Calculated properties

Within HSE06 ΔSCF on r2SCAN+rVV10 geometries, a surface Hf atom (bonded to 6 O, and to Si of the adsorbate; 1.5 Å below the adsorbate-free surface's top heavy atom) beside intact adsorbed SiH2 on hydroxyl-covered monoclinic HfO2(-111) with OH densities of 2.3 nm⁻² (terminal) and 2.3 nm⁻² (bridging) (θ = 0.76 nm⁻²) (remark: its lab check passed, but had no case like this; less sure for a transition metal in a compound) is found to have a hafnium 4f7/2 core-electron binding energy shift (ΔCEBE) from the same level in the substrate of -0.41 eV.